Simulation summary

1. AlCuAg2 (space group Cm, monoclinic), Cm configuration, 100% heteroatomic pairs: DFT (PBEsol) atomic volume 14.8 Å³/atom
2. VTa3O10 (space group Pm, monoclinic), under biaxial strain of +1% in the (001) plane: GLLB-SC (remark: doubtful) conduction-band effective mass 3.28 m_e
3. CuMgSSe (space group P3m1, trigonal): DFT (PBE) atomic volume 22.2 Å³/atom
4. ZrSnHf2Si4O16 (space group Immm), -1.2% biaxial strain in the (001) plane: PET-MAD-S 1.6 (machine-learned potential) strain energy 4.279 meV per atom, average in-plane stress (tensile positive) -5.830 GPa